DFT results

With PBEsol on HSE06 geometries, we obtain for Ca on Al's site next to Zn on Al's site in wurtzite AlN in P63mc (charge +1, spin 3/2, about Cs symmetry, nucleus: N with 3 Al at 1.90 to 1.95 Å and 1 Ca at 2.22 Å, with the most spin, mean of 2 alike) (remark: a state with opposed spins is lower; the ground state is unsure) an isotropic part of the nitrogen-14 hyperfine tensor of 4.43 MHz, an axial part b of the ¹⁴N hyperfine interaction (A∥ = a_iso + 2b) of 7.81 MHz, a C_Q(¹⁴N) of 3.01 MHz and a spin-up minus spin-down electron count in the atom's Voronoi cell of 0.512 electrons.